Computed values

[r2SCAN] amorphous InGaZnO4, O atom (bonded to 2 In and 2 Zn; 2.81 Å from the defect) at an O vacancy holding two H (charge +2; as one H on metal and a hydroxyl; the missing O was bonded to 2 In, 1 Ga and 1 Zn; nearest metals Ga at 2.0 Å, In at 2.2 Å, Zn at 2.5 Å, In at 2.5 Å and Zn at 3.2 Å) (remark: not checked against measurements; a learned potential made the glass; without the cell's charged background, about 0.2 eV higher per unit of positive charge; with the core hole its sign may differ): initial-state O 1s core-level binding energy shift relative to the O average in the defect-free film = 0.15 eV, initial-state ΔBE(O 1s) vs. the same atom without the defect = 0.34 eV